| compound | symmetry | method | result |
|---|---|---|---|
| InCrSe3 | P2_1/m | r2SCAN+rVV10 | mh* (DOS) 1.3 m_e; NV (300 K) 3.5e+19 cm⁻³; energy offset ΔE to the next same-spin valence band 0.26 eV |
| Au2MnIn | P2/m | r2SCAN | V/N 18.3 Å³ per atom |